Calculated properties

Q: What does TASK give for a Si dangling bond (backed by three Si, a model of the Pb1 centre) near the interface of SiO2 on Si(001) under 1.5% biaxial compression (1.0 Å into the Si from interface 1) (remark: one site in one model; the same calculation in HSE06 failed its lab check)?
A: The (0/-1) charge transition level above the Si VBM is 0.75 eV.